Computed values

r2SCAN+rVV10 gives the band of the Si-O stretch of OH bonded to Si (2 modes per cell) at the reacting site after the step O-H* + Si(nPr)(OMe)3 → O-Si(nPr)(OMe)2* + MeOH on amorphous SiO2 with 4.1 OH per nm² (1.5 nm² cell) (remark: not checked against measurements; one small patch, and a learned potential made the glass; the product may have lower forms; less sure, as it couples to atoms that were held) an I$_{IR}$ per cell (E ⊥ surface) of 96 km/mol.
r2SCAN+rVV10 predicts that the band of the C-H stretch of CH3 bonded to Mo and Si (the 2nd highest in wavenumber of 3 such; one mode per cell) at the reacting site after the step SiHMe3 → SiMe3* + H* on pristine Mo(110) (1.1 nm² surface cell) (remark: not checked against measurements; the product may have lower forms) has an I$_{IR}$ per cell (E ⊥ surface) of 0.7 km/mol.
rev-vdW-DF2 gives the band of the bend of OH bonded to Ta (the 3rd highest in wavenumber of 3 such; one mode per cell) on amorphous Ta$_{2}$O$_{5}$ surface carrying 4.7 × 10¹⁴ OH/cm² (1.3 nm² surface cell) (remark: not checked against measurements; one small patch, and a learned potential made the glass; less sure, as it couples to atoms that were held) an I$_{IR}$ per cell (E ⊥ surface) of 50 km/mol.
PBEsol gives the band of the Si-H stretch of SiH bonded to Ge and two Si (one mode per cell) beside the reacting site before the step BH3(g) → BH2* + H* (at two bonded surface atoms (bare Ge and bare Ge)) on otherwise H-passivated (110) surface of Si (1.3 nm² surface cell) (remark: not checked against measurements; rough, from few k-points) a total in-plane IR intensity per cell (both components added) of 60 km/mol.
r2SCAN+rVV10 predicts that the band of the bend of NH bonded to two Si (mixed with the antisymmetric Si-N stretch of NH bonded to two Si; 2 modes per cell) at the reacting site after the step O-H* + HfCl4 → O-HfCl3* + HCl on β-Si3N4(0001) with 6.0 OH and 6.0 NH per nm² (1.5 nm² cell) (remark: not checked against measurements; the product may have lower forms) has an I$_{IR}$ per cell (E ⊥ surface) of 24 km/mol.
PBEsol predicts that the band of the torsion of CH3 bonded to three Ru (one mode per cell) at the reacting site after the step NMe2* → NMe* + CH3* (earlier: NMe2 is adsorbed alone) on pristine Ru(0001) (1.0 nm² surface cell) (remark: not checked against measurements; the product may have lower forms) has an I$_{IR}$ per cell (E ⊥ surface) of 0.0 km/mol.
rev-vdW-DF2 gives the band of the O-H stretch of OH bonded to two Hf (one mode per cell) at the reacting site before the step O-H* + SiMe3(NMe2) → O-SiMe3* + HNMe2 on amorphous HfO$_{2}$ surface carrying 6.7 × 10¹⁴ OH/cm² (1.2 nm² surface cell) (remark: not checked against measurements; one small patch, and a learned potential made the glass) an I$_{IR}$ per cell (E ⊥ surface) of 43 km/mol.
r2SCAN+rVV10 predicts that the band of the Si-O stretch of O bonded to Ga and Si (one mode per cell) at the reacting site before the step O-H* + O-Si(SiCl3)Cl2* → (O)2Si(SiCl3)Cl* + HCl (earlier: Si2Cl6 binds at O-H and loses Cl as HCl; SiCl3 = trichlorosilyl) on amorphous InGaZnO4 with 6.9 OH per nm² (1.2 nm² cell) (remark: not checked against measurements; one small patch, and a learned potential made the glass) has an I$_{IR}$ per cell (E ⊥ surface) of 36 km/mol.
rev-vdW-DF2 predicts that the band of the bend of OH bonded to two Al (the 3rd highest in wavenumber of 3 such; one mode per cell) at the reacting site after the step O-H* + O-Hf(OH)3* → (O)2Hf(OH)2* + H2O (earlier: HfCl4 binds at O-H and loses Cl as HCl, then H2O replaces the grafted group's Cl with OH, releasing HCl (three times)) on hydroxylated α-Al$_{2}$O$_{3}$(0001) surface with 15.3 bridging OH groups per nm² (1.4 nm² surface cell) (remark: not checked against measurements; the product may have lower forms; less sure, as it couples to atoms that were held) has an I$_{IR}$ per cell (E ⊥ surface) of 9.4 km/mol.
r2SCAN+rVV10 predicts that the band of the antisymmetric C-H stretch of CH3 bonded to N (mixed with the antisymmetric C-H stretch of CH3 bonded to C; the higher in wavenumber of 2 such; one mode per cell) at the reacting site after the step Si-H* + Hf(NEtMe)4 → Si-Hf(NEtMe)3* + HNEtMe on H-passivated Si$_{0.5}$Ge$_{0.5}$(100)-2×1 surface with one H atom per dimer atom (1.2 nm² surface cell) (remark: not checked against measurements; one random arrangement of the alloy; the product may have lower forms) has an I$_{IR}$ per cell (E ⊥ surface) of 0.7 km/mol.